Relaxed structures from a DFT study of amorphous Ti36Al24O40; melt-quenched

They can include metastable forms, forms that only their symmetry keeps from distorting, and reference structures, such as a clean host or a free molecule. Many lattices were held, and may come from another functional. Learned potentials proposed many of the starting structures, and made any amorphous part.

A cell of the glass (34 Al, 56 O and 50 Ti atoms), relaxed in PBEsol with its volume free:
140
Lattice="12.1797 0 0 0 12.1797 0 0 0 12.1797" pbc="T T T"
Ti 4.011 4.866 0.003
Ti 1.169 2.017 0.129
O 1.114 10.733 0.121
O 7.2 0.023 0.503
Al 6.728 5.753 0.536
Ti 4.776 7.902 0.531
Al 9.173 4 0.612
Al 1.993 9.147 0.576
Ti 6.08 10.567 0.597
Al 11.874 4.06 1.129
O 3.394 10.297 1.073
Ti 1.635 6.621 1.183
Ti 10.646 8.429 1.17
Al 12.032 11.457 1.184
O 12.099 1.041 1.299
O 5.126 1.818 1.25
O 6.467 8.735 1.538
Ti 6.352 3.324 1.567
O 2.383 1.26 1.724
O 2.985 5.243 1.693
O 8.412 10.737 1.97
O 11.007 10.269 2.055
Ti 8.932 6.449 2.159
O 4.155 7.744 2.312
O 7.558 2.022 2.351
O 5.851 11.018 2.436
Ti 2.96 11.638 2.454
Ti 7.352 0.16 2.56
Ti 3.84 2.165 2.621
Al 1.715 4.304 2.637
Ti 5.982 6.971 2.846
O 1.069 11.396 2.823
Ti 0.715 1.927 2.872
Al 4.343 4.807 2.878
O 10.472 7.574 3.032
Ti 11.662 5.952 3.106
Al 0.927 8.256 3.053
Ti 7.384 9.396 3.19
Al 9.783 10.982 3.202
Ti 10.214 3.71 3.264
O 7.776 7.503 3.511
O 8.996 0.401 3.589
Al 7.634 4.66 3.568
O 4.054 0.59 3.667
O 11.148 2.123 3.734
Ti 3.504 8.52 3.867
O 3.27 10.452 3.99
O 9.09 9.642 4.126
Ti 7.565 2.123 4.334
Ti 5.235 11.144 4.25
O 6.471 0.567 4.361
Al 2.021 6.243 4.401
Al 0.394 10.892 4.388
O 12.156 9.109 4.474
O 10.992 11.584 4.452
O 1.651 1.781 4.56
O 11.091 4.795 4.704
Al 10.316 8.51 4.686
Al 10.276 1.011 4.832
Al 5.563 3.833 4.977
Ti 2.564 3.53 5.11
Al 4.671 6.342 5.117
Ti 7.46 6.762 5.346
Ti 4.837 1.353 5.388
O 9.548 7.03 5.406
Al 5.619 8.734 5.518
O 8.919 1.901 5.701
Al 9.656 5.233 5.663
O 1.228 11.492 5.833
Al 1.113 8.209 5.901
Ti 3.238 10.881 5.978
Ti 0.278 5.285 6.242
O 5.088 11.642 6.171
Ti 0.893 1.425 6.277
O 0.799 3.437 6.374
O 10.333 9.174 6.432
O 11.173 1.214 6.473
O 8.147 5.003 6.54
Al 2.972 5.652 6.857
O 7.795 7.579 7.141
O 10.699 5.64 7.173
Ti 9.73 7.579 7.34
Al 4.479 3.448 7.415
Ti 3.32 8.547 7.36
Ti 9.505 1.56 7.56
Al 5.679 10.572 7.558
Al 3.119 1.293 7.743
Ti 1.129 10.796 7.72
Ti 7.122 4.058 7.792
Al 5.398 6.61 7.751
Ti 10.572 10.342 8.008
O 7.724 2.15 8.138
O 9.427 11.956 8.166
Ti 1.53 3.662 8.269
O 6.668 11.914 8.332
Al 0.086 8.439 8.498
Ti 5.91 1.466 8.605
O 9.07 9.261 8.679
Al 1.655 6.5 8.757
Al 3.47 11.115 8.83
O 6.591 9.575 8.898
O 11.919 11.699 8.888
Ti 7.595 7.889 9.032
Ti 11.24 5.88 9.137
O 10.189 2.277 9.166
O 9.386 6.778 9.198
Ti 8.068 10.89 9.286
Al 3.757 4.958 9.438
O 12.178 4.11 9.455
Ti 1.174 0.811 9.569
O 7.819 4.188 9.617
Ti 4.946 8.896 9.757
Al 2.251 9.176 9.79
Ti 10.48 0.366 10.111
Ti 8.406 2.358 10.259
Ti 3.389 2.525 10.339
Ti 10.02 8.479 10.332
O 5.216 1.8 10.406
O 8.483 0.329 10.48
Al 5.8 6.464 10.47
Ti 6.039 3.713 10.598
Ti 8.587 5.642 10.62
Ti 12.152 10.442 10.565
O 12.025 1.564 10.826
Ti 11.003 3.267 10.781
Ti 1.313 4.775 10.95
Al 3.015 7.022 11.028
Al 0.33 7.635 11.077
O 2.409 0.947 11.155
O 5.653 9.21 11.52
Ti 3.055 11.349 11.506
O 7.109 2.535 11.832
O 10.849 11.446 11.826
O 4.902 11.79 11.783
O 2.575 3.488 11.887
Al 5.909 1.11 11.97
Ti 7.578 8.33 12.029
Ti 8.826 11.159 11.962
Al 10.847 6.033 12.09
O 9.362 9.199 12.088

A cell of the glass (34 Al, 56 O and 50 Ti atoms), relaxed in PBEsol with its volume free:
140
Lattice="12.2158 0 0 0 12.2158 0 0 0 12.2158" pbc="T T T"
O 5.865 7.957 0.064
Ti 4.766 9.489 0.118
Al 4.196 0.016 0.362
Ti 6.465 3.864 0.384
Ti 3.15 3.514 0.509
Al 1.157 0.804 0.686
O 3.154 5.546 0.703
Al 1.545 6.342 0.684
Al 7.626 11.145 0.673
O 8.202 7.504 0.785
O 6.023 5.734 1.01
Al 9.956 7.389 0.985
O 2.453 11.839 1.091
O 1.953 2.289 1.18
O 9.994 2.574 1.199
Ti 2.223 9.769 1.232
Al 10.942 4.362 1.32
O 0.438 5.115 1.345
Ti 11.05 10.5 1.282
O 1.438 7.951 1.368
O 9.196 10.751 1.54
O 11.93 0.397 1.683
O 4.802 3.516 1.719
Ti 7.892 5.702 1.825
Ti 8.245 1.903 1.95
O 9.974 5.814 1.874
Ti 6.772 8.423 1.874
O 10.852 8.559 1.958
Ti 5.439 1.681 2.09
O 7.727 3.785 2.111
O 0.548 10.242 2.126
Al 5.698 10.939 2.329
Al 11.038 1.726 2.591
Ti 5.306 6.408 2.736
O 11.494 3.469 2.776
Al 4.118 8.867 2.906
Ti 3.475 0.056 3.109
Ti 0.568 8.442 3.099
O 9.495 1.011 3.224
Al 8.639 10.161 3.236
Ti 0.51 4.789 3.362
O 6.883 1.782 3.473
O 0.112 6.613 3.489
Ti 0.545 11.584 3.521
O 4.043 1.883 3.619
Ti 4.145 3.877 3.584
O 2.264 4.274 3.646
Ti 10.359 7.445 3.816
O 11.861 1.021 4.117
Ti 7.388 3.658 4.054
Al 7.578 7.118 4.073
Ti 7.134 0.047 4.364
Al 6.384 9.321 4.588
Al 2.391 9.765 4.747
Ti 10.127 0.069 4.869
O 0.231 3.452 5.043
O 9.035 3.737 4.97
O 10.526 6.051 5.175
Al 11.598 9.848 5.152
Al 4.835 11.209 5.202
Al 5.806 5.363 5.277
Al 3.732 7.094 5.255
Al 2.011 3.621 5.439
Ti 4.574 1.76 5.554
Al 2.296 0.013 5.652
O 8.357 0.695 5.691
Al 0.182 1.702 5.785
Ti 8.663 5.63 5.812
Ti 8.954 9.06 5.814
O 10.196 10.704 6.124
Ti 11.365 4.668 6.177
O 10.743 1.254 6.315
Ti 9.138 2.435 6.458
Ti 11.143 7.466 6.477
Al 1.605 6.138 6.626
Al 6.574 7.529 6.719
Al 6.691 3.486 6.856
Ti 3.909 4.268 6.931
O 12.089 9.258 6.934
Al 4.243 9.201 7.016
Ti 7.082 0.763 7.232
Ti 6.713 10.258 7.296
O 10.544 3.497 7.445
Ti 2.536 1.835 7.515
Ti 1.646 8.639 7.456
Al 4.39 11.887 7.631
O 8.629 9.596 7.676
Ti 10.673 10.242 7.98
Al 1.128 3.971 8.129
Ti 9.118 4.775 8.214
Al 1.625 11.475 8.197
O 8.702 1.535 8.325
Ti 4.021 6.765 8.332
Al 4.987 2.052 8.383
Ti 8.87 7.61 8.413
Al 11.479 5.916 8.546
O 4.678 4.871 8.576
Ti 6.472 5.575 8.569
O 7.423 11.578 8.667
O 12.168 11.359 8.839
Ti 10.288 2.488 9.043
Ti 5.943 8.556 9.249
Ti 1.71 6.649 9.387
O 10.235 8.873 9.394
Ti 7.308 2.715 9.533
O 8.154 6.024 9.536
O 1.271 8.587 9.498
O 9.916 11.336 9.453
O 12.137 3.022 9.557
Ti 8.454 9.955 9.596
Al 3.319 0.339 9.847
Ti 3.357 4.023 9.759
Ti 3.105 9.609 9.757
O 9.031 3.703 9.921
Ti 8.526 0.424 9.984
O 5.634 6.746 9.983
Ti 5.835 11.573 9.981
Al 1.371 2.064 10.109
Ti 11.675 7.807 10.205
O 7.706 8.314 10.179
O 3.301 5.985 10.251
O 5.044 9.778 10.405
Al 11.439 11.951 10.442
O 10.274 1.218 10.697
Ti 0.235 4.673 10.74
Ti 9.714 5.582 10.678
Al 4.869 2.23 11.024
O 1.848 3.625 11.137
O 7.785 10.981 11.111
O 0.629 0.803 11.19
O 0.849 6.491 11.254
Ti 7.184 6.683 11.362
Ti 9.263 2.713 11.611
O 10.462 7.19 11.567
O 10.82 4.297 11.74
Ti 4.668 6.201 11.688
O 2.887 9.488 11.717
O 11.384 10.726 11.764
Al 7.001 1.377 11.953
O 8.17 5.01 12.052

A cell of the glass (34 Al, 56 O and 50 Ti atoms), relaxed in PBEsol with its volume free:
140
Lattice="12.2291 0 0 0 12.2291 0 0 0 12.2291" pbc="T T T"
O 5.117 2.959 0.115
O 9.806 2.298 0.165
Al 7.792 11.444 0.195
Al 8.025 2.182 0.306
Ti 6.571 7.88 0.262
O 5.991 6.077 0.429
O 0.054 11.902 0.429
O 7.214 9.726 0.469
Ti 1.704 10.706 0.458
O 7.605 3.95 0.559
O 8.424 7.533 0.694
Ti 10.998 10.411 0.904
O 11.188 6.685 1.048
O 3.745 10.442 1.148
O 5.109 8.381 1.408
Ti 3.728 2.843 1.51
O 1.929 3.69 1.503
Ti 2.528 5.684 1.729
Ti 0.305 8.093 1.771
Ti 8.624 9.217 1.868
Ti 5.794 10.261 1.921
O 4.336 4.687 2.07
Ti 12.09 0.396 2.226
Al 7.854 4.484 2.223
Ti 5.127 6.546 2.21
Ti 3.285 8.745 2.203
O 10.648 8.915 2.207
Ti 3.315 12.098 2.186
Ti 6.333 1.048 2.396
O 9.534 4.899 2.421
Ti 9.186 11.961 2.364
O 12.005 2.354 2.636
O 1.918 7.357 2.618
Ti 10.196 6.763 2.688
O 2.645 1.556 2.825
O 6.752 5.666 2.948
O 5.208 11.818 2.999
O 5.004 2.276 3.112
Al 1.171 10.45 3.071
O 7.98 0.859 3.316
Ti 1.346 3.236 3.313
O 7.258 3.22 3.324
Ti 10.783 3.7 3.252
O 8.636 7.684 3.413
O 8.942 10.43 3.543
O 10.662 0.308 3.562
O 11.836 7.185 3.576
Ti 5.354 4.167 3.718
O 1.986 5.07 3.775
Ti 10.908 10.431 3.828
Ti 3.015 6.787 4.217
Al 3.652 2.044 4.379
Ti 0.124 5.503 4.409
Al 5.095 8.388 4.35
Ti 7.636 9.28 4.356
Al 8.024 2.139 4.578
O 9.704 2.897 4.649
Ti 7.34 6.506 4.686
Ti 5.154 11.034 4.833
Ti 0.485 8.389 4.91
Al 2.822 9.845 4.934
O 1.956 2.498 5.048
O 4.103 0.547 5.249
Al 10.42 0.812 5.248
O 6.301 4.854 5.332
O 10.863 8.841 5.319
Ti 2.866 4.348 5.523
O 8.846 5.618 5.626
O 1.549 6.953 5.705
O 10.984 11.407 5.745
O 8.733 0.745 5.764
O 8.02 8.061 5.844
O 11.295 6.14 5.922
O 6.891 2.251 5.992
Ti 10.239 4.383 5.982
Ti 4.995 6.111 6.046
O 11.693 1.665 6.064
Al 7.511 11.527 6.175
Ti 9.728 7.229 6.409
Ti 0.825 2.958 6.658
Ti 2.877 0.035 6.762
Ti 5.385 0.938 6.774
Ti 3.074 7.895 6.827
Ti 6.254 8.427 6.765
Al 11.178 9.966 6.762
Ti 5.904 3.652 6.923
O 4.142 4.453 6.998
Ti 0.798 5.789 7.132
Ti 0.064 0.285 7.309
O 9.434 3.116 7.333
Al 1.449 10.005 7.331
O 11.68 4.183 7.407
Ti 8.127 1.733 7.544
O 1.76 1.442 7.588
O 4.89 7.304 7.697
O 10.008 8.919 7.673
Al 4.505 10.45 7.738
Ti 3.382 2.758 7.874
O 9.711 6.438 8.131
Al 8.528 9.955 8.114
O 0.049 7.1 8.294
O 7.427 8.504 8.284
Al 10.888 2.807 8.421
Ti 3.809 5.751 8.442
Al 6.619 11.771 8.767
Al 10.058 0.011 8.905
Al 6.005 2.177 9.199
Ti 1.657 7.404 9.335
Ti 10.887 7.888 9.27
Al 4.007 0.452 9.381
Al 1.707 4.28 9.371
Al 6.282 4.782 9.356
Al 9.506 5.397 9.531
Al 12.202 10.902 9.498
Ti 1.15 1.481 9.601
Al 7.571 7.615 9.749
O 10.166 3.778 9.835
Al 4.382 8.306 9.797
Ti 2.538 10.236 9.816
O 7.793 5.824 9.864
Al 8.1 0.892 10.311
O 9.043 8.437 10.351
O 10.597 6.34 10.605
O 6.055 7.984 10.613
Ti 3.922 3.066 10.673
Al 9.825 10.201 10.736
Al 2.985 5.627 11.147
O 12.126 2.01 11.156
Al 0.183 8.977 11.203
Al 10.863 3.279 11.394
Al 4.388 10.85 11.605
Ti 0.193 6.175 11.695
Ti 10.754 0.524 11.794
Al 2.846 0.83 11.78
Ti 5.73 1.058 11.848
Ti 1.375 3.364 11.917
Al 6.069 4.455 11.936
Ti 10.137 7.743 11.995
Al 2.392 7.994 11.953
O 11.904 4.385 12.215
